Compound; Case; Functional; Remark; E_em for hole capture at q = -2 (vertical, if radiative) [eV]; E_abs for hole photoemission to the valence band from q = -1 (vertical) [eV]
m-hafnia; Ru replacing Hf, net magnetization 1 μB (q = -1), 0 μB (q = -2); HISS; "the host also self-traps holes; such values missed their lab check"; 3.71; 5.69